Calculated properties

Q: What does HSE06 on r²SCAN+rVV10 geometries give for antipolar Pbca-ZrO$_2$ with 6.25% of the host cations replaced by lanthanum and 6.25% by niobium (+2% biaxial strain relative to the polar phase's (001) plane, lowest-energy orientation for this phase, one Zr$_{28}$La$_2$Nb$_2$O$_{64}$ SQS cell) (remark: not checked against measurements)?
A: The highest filled level relative to the polar Pca21 film's (aligned at the anions) is 0.03 eV and the lowest empty level relative to the polar Pca21 film's (aligned at the anions) is -0.20 eV.

Q: What does HSE06 on r²SCAN+rVV10 geometries give for titanium-doped tetragonal-phase HfO$_2$ (P42/nmc), doping level 12.5% of cation sites (0% biaxial strain relative to the polar phase's (001) plane, lowest-energy orientation for this phase, one Hf$_{28}$Ti$_4$O$_{64}$ SQS cell) (remark: not checked against measurements; the tetragonal cell is distorted, and is tetragonal only on average)?
A: The highest filled level relative to the polar Pca21 film's (aligned at the anions) is -0.13 eV and the lowest empty level relative to the polar Pca21 film's (aligned at the anions) is 0.23 eV.

Q: What does HSE06 on r²SCAN+rVV10 geometries give for barium-doped ZrO$_2$, antipolar orthorhombic phase (Pbca), 6.25% of cation sites doped, 3.12% of oxygen sites vacant as compensation (0% biaxial strain relative to the polar phase's (001) plane, lowest-energy orientation for this phase, one Zr$_{30}$Ba$_2$O$_{62}$ SQS cell) (remark: not checked against measurements)?
A: The highest filled level relative to the polar Pca21 film's (aligned at the anions) is -0.12 eV and the lowest empty level relative to the polar Pca21 film's (aligned at the anions) is -0.01 eV.

Task: estimate the HSE06 on r²SCAN+rVV10 geometries result for antipolar orthorhombic (Pbca) HfO2 with Gd on 6.25% of the cation sites and compensating vacancies on 1.56% of the O sites (clamped to the polar phase's (111) plane at -1% biaxial strain, in its own lowest orientation, one quasi-random Hf30Gd2O63 cell) (remark: not checked against measurements; 4f levels left out).
Answer: highest filled level relative to the polar Pca21 film's (aligned at the anions) -0.13 eV and lowest empty level relative to the polar Pca21 film's (aligned at the anions) 0.56 eV

Q: What does HSE06 on r²SCAN+rVV10 geometries give for P42/nmc ZrO$_2$ containing 3.12% uncompensated V_O per O site (epitaxially constrained to the polar phase's 0% biaxially strained (111) plane, in its own most stable orientation, Zr$_{32}$O$_{62}$ cell) (remark: not checked against measurements)?
A: The highest filled level relative to the polar Pca21 film's (aligned at the anions) is 0.49 eV and the lowest empty level relative to the polar Pca21 film's (aligned at the anions) is 0.17 eV.

Task: estimate the HSE06 on r²SCAN+rVV10 geometries result for polar o-phase (Pca21) Hf$_{0.5}$Zr$_{0.5}$O$_2$ containing uncompensated O vacancies at a site concentration of 1.56% (+2% biaxial strain relative to the polar phase's (111) plane, lowest-energy orientation for this phase, one Hf$_{16}$Zr$_{16}$O$_{63}$ SQS cell) (remark: not checked against measurements).
Answer: highest filled level relative to the polar Pca21 film's (aligned at the anions) 0.00 eV and lowest empty level relative to the polar Pca21 film's (aligned at the anions) 0.00 eV

Q: What does HSE06 on r²SCAN+rVV10 geometries give for antipolar orthorhombic (Pbca) Hf0.5Zr0.5O2 with Ti on 12.5% of the cation sites (clamped to the polar phase's (001) plane at +2% biaxial strain, in its own lowest orientation, one quasi-random Hf14Zr14Ti4O64 cell) (remark: not checked against measurements)?
A: The highest filled level relative to the polar Pca21 film's (aligned at the anions) is -0.01 eV and the lowest empty level relative to the polar Pca21 film's (aligned at the anions) is -0.16 eV.

Task: estimate the HSE06 on r²SCAN+rVV10 geometries result for P42/nmc HfO$_2$ containing 3.12% uncompensated V_O per O site (epitaxially constrained to the polar phase's 0% biaxially strained (111) plane, in its own most stable orientation, Hf$_{32}$O$_{62}$ cell) (remark: not checked against measurements).
Answer: highest filled level relative to the polar Pca21 film's (aligned at the anions) 0.33 eV and lowest empty level relative to the polar Pca21 film's (aligned at the anions) 0.14 eV

Task: estimate the HSE06 on r²SCAN+rVV10 geometries result for orthorhombic ZrO$_2$ (space group Pbca, antipolar) (in-plane cell vectors of the polar phase's (011) plane scaled by -3% biaxial strain, own orientation of lowest energy) (remark: not checked against measurements).
Answer: highest filled level relative to the polar Pca21 film's (aligned at the anions) -0.11 eV and lowest empty level relative to the polar Pca21 film's (aligned at the anions) -0.18 eV

Q: What does HSE06 on r²SCAN+rVV10 geometries give for monoclinic Hf$_{0.5}$Zr$_{0.5}$O$_2$, space group P21/c, doped with lanthanum (12.5% of cation sites) and containing 3.12% compensating oxygen vacancies (+2% biaxial strain relative to the polar phase's (111) plane, lowest-energy orientation for this phase, one Hf$_{14}$Zr$_{14}$La$_4$O$_{62}$ SQS cell) (remark: not checked against measurements; the polar phase is strongly distorted)?
A: The highest filled level relative to the polar Pca21 film's (aligned at the anions) is -0.07 eV and the lowest empty level relative to the polar Pca21 film's (aligned at the anions) is -0.26 eV.

Task: estimate the HSE06 on r²SCAN+rVV10 geometries result for monoclinic ZrO$_2$, space group P21/c, doped with beryllium (3.12% of cation sites) and containing 1.56% compensating oxygen vacancies (0% biaxial strain relative to the polar phase's (001) plane, lowest-energy orientation for this phase, one Zr$_{31}$BeO$_{63}$ SQS cell) (remark: not checked against measurements).
Answer: highest filled level relative to the polar Pca21 film's (aligned at the anions) -0.01 eV and lowest empty level relative to the polar Pca21 film's (aligned at the anions) -0.05 eV

Q: What does HSE06 on r²SCAN+rVV10 geometries give for monoclinic (P21/c) HfO2 with Sc on 6.25% of the cation sites and compensating vacancies on 1.56% of the O sites (clamped to the polar phase's (111) plane at -1% biaxial strain, in its own lowest orientation, one quasi-random Hf30Sc2O63 cell) (remark: not checked against measurements; the monoclinic phase is strongly distorted)?
A: The highest filled level relative to the polar Pca21 film's (aligned at the anions) is -0.10 eV and the lowest empty level relative to the polar Pca21 film's (aligned at the anions) is 0.24 eV.

Q: What does HSE06 on r²SCAN+rVV10 geometries give for monoclinic HfO$_2$ (P21/c) (in-plane cell vectors of the polar phase's (101) plane scaled by +3% biaxial strain, own orientation of lowest energy) (remark: not checked against measurements)?
A: The highest filled level relative to the polar Pca21 film's (aligned at the anions) is -0.23 eV and the lowest empty level relative to the polar Pca21 film's (aligned at the anions) is -0.15 eV.

Task: estimate the HSE06 on r²SCAN+rVV10 geometries result for monoclinic HfO$_2$, space group P21/c, doped with strontium (6.25% of cation sites) and containing 3.12% compensating oxygen vacancies (0% biaxial strain relative to the polar phase's (111) plane, lowest-energy orientation for this phase, one Hf$_{30}$Sr$_2$O$_{62}$ SQS cell) (remark: not checked against measurements; the monoclinic phase is strongly distorted).
Answer: highest filled level relative to the polar Pca21 film's (aligned at the anions) 0.02 eV and lowest empty level relative to the polar Pca21 film's (aligned at the anions) 0.05 eV

Task: estimate the HSE06 on r²SCAN+rVV10 geometries result for orthorhombic Hf$_{0.5}$Zr$_{0.5}$O$_2$ (space group Pbca, antipolar) (+1% biaxial strain relative to the polar phase's (011) plane, lowest-energy orientation for this phase, one Hf$_{16}$Zr$_{16}$O$_{64}$ SQS cell) (remark: not checked against measurements).
Answer: highest filled level relative to the polar Pca21 film's (aligned at the anions) -0.10 eV and lowest empty level relative to the polar Pca21 film's (aligned at the anions) -0.19 eV

Task: estimate the HSE06 on r²SCAN+rVV10 geometries result for the antipolar Pbca phase of ZrO$_2$ with uncompensated oxygen vacancies at 1.56% of the oxygen sites (epitaxially constrained to the polar phase's 0% biaxially strained (001) plane, in its own most stable orientation, Zr$_{32}$O$_{63}$ cell) (remark: not checked against measurements).
Answer: highest filled level relative to the polar Pca21 film's (aligned at the anions) -0.03 eV and lowest empty level relative to the polar Pca21 film's (aligned at the anions) -0.05 eV

Task: estimate the HSE06 on r²SCAN+rVV10 geometries result for monoclinic ZrO$_2$, space group P21/c, doped with erbium (6.25% of cation sites) and containing 1.56% compensating oxygen vacancies (+2% biaxial strain relative to the polar phase's (001) plane, lowest-energy orientation for this phase, one Zr$_{30}$Er$_2$O$_{63}$ SQS cell) (remark: not checked against measurements; 4f levels left out).
Answer: highest filled level relative to the polar Pca21 film's (aligned at the anions) 0.07 eV and lowest empty level relative to the polar Pca21 film's (aligned at the anions) 0.33 eV

Task: estimate the HSE06 on r²SCAN+rVV10 geometries result for monoclinic Hf$_{0.5}$Zr$_{0.5}$O$_2$, space group P21/c, doped with gadolinium (12.5% of cation sites) and containing 3.12% compensating oxygen vacancies (+2% biaxial strain relative to the polar phase's (111) plane, lowest-energy orientation for this phase, one Hf$_{14}$Zr$_{14}$Gd$_4$O$_{62}$ SQS cell) (remark: not checked against measurements; the polar phase is strongly distorted; 4f levels left out).
Answer: highest filled level relative to the polar Pca21 film's (aligned at the anions) -0.16 eV and lowest empty level relative to the polar Pca21 film's (aligned at the anions) -0.21 eV